Simulation summary

| crystal | system | method | WBI(Mo–O_ligand) | Mo–oxo Wiberg bond index | smallest WBI between Mo and coordinated OH⁻ | highest Wiberg bond index (WBI) between Mo and a hydroxide ligand | lowest Mo–OH2 Wiberg bond index | maximum Mo–OH₂ Wiberg bond index |
|---|---|---|---|---|---|---|---|---|
| [MoO(NO3)(OH)2(H2O)2](aq) | distorted octahedral, doublet, ligand bound by 1 O; ligand, in any protonation state: nitrate | ωB97M-V/SMD//B3LYP-D4 with no outer waters | 0.35 | 1.90 | 0.78 | 0.81 | 0.18 | 0.28 |